Simulation summary

Co4AgCu3 (I4/mmm), +1.6% uniaxial strain along [001]
functional: EAM (force field)
strain energy: 0.611 meV atom⁻¹
applied uniaxial stress (σ > 0 for tension): 1.033 GPa

high quartz (SiO2), -0.75% uniaxial strain along [1-100]
functional: BKS (force field)
strain energy: 0.325 meV atom⁻¹
applied uniaxial stress (σ > 0 for tension): -0.993 GPa

HfTi3Si8 (C222), -3.6% biaxial strain in the (001) plane
functional: PBE
remark: doubtful
strain energy: 55.76 meV atom⁻¹

Hf3Ni2Si3 (Cmcm), +1% biaxial strain in the (001) plane
functional: PET-OMat-S (machine-learned potential)
strain energy: 2.928 meV atom⁻¹
average of the two in-plane principal stresses (tension taken as positive): 3.022 GPa

KAsO2 (Pbcm), -1% biaxial strain in the (100) plane
functional: MACE-MPA-0 (machine-learned potential)
strain energy: 1.011 meV atom⁻¹
average of the two in-plane principal stresses (tension taken as positive): -0.846 GPa

NaBiS2 (R-3m), +2.25% biaxial strain in the (0001) plane
functional: MACE-MPA-0 (machine-learned potential)
strain energy: 6.773 meV atom⁻¹
average of the two in-plane principal stresses (tension taken as positive): 1.912 GPa

HfZrGe2O8 (P422), -2.4% biaxial strain in the (001) plane
functional: PET-OMAD-S (machine-learned potential)
strain energy: 16.92 meV atom⁻¹
average of the two in-plane principal stresses (tension taken as positive): -11.44 GPa

LiC12 (P6/mmm), -1.2% uniaxial strain along [1-100]
functional: vdW-DF-C09
remark: doubtful: it includes the strain energy of another functional's geometry
strain energy: 11.96 meV atom⁻¹

Ga2AlN3 (I-4m2), +4.5% shear strain between [100] and [001]
functional: CHGNet 0.3.0 (machine-learned potential)
strain energy: 6.552 meV atom⁻¹
tangential stress: 4.078 GPa

quartz-type GeO2, +2% biaxial strain in the (10-10) plane
functional: PET-OMat-S (machine-learned potential)
strain energy: 3.198 meV atom⁻¹
average of the two in-plane principal stresses (tension taken as positive): 1.740 GPa

rutile SnO2 (P42/mnm), +1% biaxial strain in the (001) plane
functional: PET-MAD-S 1.6 (machine-learned potential)
strain energy: 2.332 meV atom⁻¹
average of the two in-plane principal stresses (tension taken as positive): 3.040 GPa

H2SeO4 (P212121), +0.5% uniaxial strain along [010]
functional: MACE-MPA-0+D3(BJ) (machine-learned potential)
strain energy: 0.036 meV atom⁻¹
applied uniaxial stress (σ > 0 for tension): 0.191 GPa